Computed values

At the r²SCAN+rVV10 level, K2HgTiTe4 in I-42m shows a formation energy per atom of -0.84 eV per atom.